According to GGA-PBEsol, Pb₂Sb₂O₇ (Imma) has a transverse sound velocity vt of the polycrystalline aggregate of 2.953 km s⁻¹ and a Debye temperature ΘD from the average sound velocity of 406.8 K.
At the r²SCAN level, Mg₃ZnO₄ (C2/m) shows a calculated minimum direct band gap of 4.522 eV.
At the r²SCAN level, Ca6Ni3Pd2Rh (Immm) shows a ΔEf of -0.20 eV per atom.
According to GGA-PBEsol, Ca₂PdInN (P4/mmm) (remark: without LO-TO splitting) has a highest-frequency Γ mode without LO–TO splitting of 523 1/cm.
According to r2SCAN+rVV10, TiMoN₂ (Pmmn) has an electronic DOS in a window of about ±0.2 eV centered on the Fermi energy of 0.182 states/eV per atom.
At the RPA@r2SCAN level, GaNbO₄ (I4̄) shows a ΔEf of -2.35 eV per atom.
At the HSE level, ZrNb2Si2 (P4/mbm) shows a volume per atom of 16.5 Å³ per atom.
At the GGA-PBEsol level, NaB₂NbO₆ (R3̄) shows a total (electronic + ionic) dielectric constant of 13.6.
At the r2SCAN+D3(BJ)-ATM+SOC level, CsAcSeTe (R3m) shows a volume per atom of 41.9 Å³ per atom.
At the r²SCAN level, TiGeSi (Fdd2) shows a volumetric mass density of 5.524 g/cm^3, a mean nearest-neighbour (NN) spacing of 2.576 Å, a lattice parameter a of 4.908 Å, a length of lattice vector b of 8.632 Å, a unit cell dimension c of 8.433 Å and a ⟨dNN⟩ (Ti site, 10-fold coordination) of 2.727 Å.
At the GW (G0W0@HSE06) level, Li₂H₆PtO₆ (P3̄) ((0001)-plane biaxial strain: -2.25%) shows a calculated bandgap energy of 6.12 eV.
According to rVV10, HfSnZrSe₅Te (Cm) has a calculated bandgap energy of 0.00 eV.
At the r2SCAN+rVV10 level, Sn₃GeS₆Se₂ (P3m1) shows a calculated bandgap energy of 0.44 eV.
According to r²SCAN, Ba₂WO₅ (Pnma) (uniaxially strained by +3% along [001]) (remark: without LO-TO splitting) has a highest-frequency Γ mode without LO–TO splitting of 841 1/cm.
According to LAK, RuNi7 (Fm-3m) has an electronic DOS in a window of about ±0.2 eV centered on the Fermi energy of 0.767 states/eV per atom, a DOS spin polarization near EF of -63.29 % and a max. atomic spin moment ms of 1.737 Bohr magnetons.
At the GGA-PBEsol level, Ca₃Hg₂P₄ (C2/m) (remark: without LO-TO splitting) shows a highest-frequency Γ mode without LO–TO splitting of 402 1/cm.